DFT results

When an As substitutional on O (As_O) (site 1 of 6) in monoclinic Bi₂O₁₂S₃ [C2/c] (on 1 of 24 sublattice sites) is calculated with HISS, the calculated energy separation between the highest filled and lowest empty states is 2.873 eV, the M_tot per cell is 1 Bohr magnetons and the maximum local spin moment is 0.426 Bohr magnetons. We ran HLE16 on a neutral As vacancy (V_As) (site 2 of 2) in trigonal Al₅As₂GaSb₄ [P3m1] (simulation box of 48 atoms) and found that its calculated energy separation between the highest filled and lowest empty states is 0.000 eV. We ran GGA-PBEsol on a neutral Sc vacancy in Sc3In3Al2N8 [P3m1] (32-atom cell) and found that its calculated energy separation between the highest filled and lowest empty states is 0.129 eV. When an Al substitutional on Cd (Al_Cd) (3-fold site) in triclinic Cd₃Sb₃Tl₂ [P-1] (on 1 of 12 sublattice sites) is calculated with r²SCAN, the calculated energy separation between the highest filled and lowest empty states is 0.000 eV.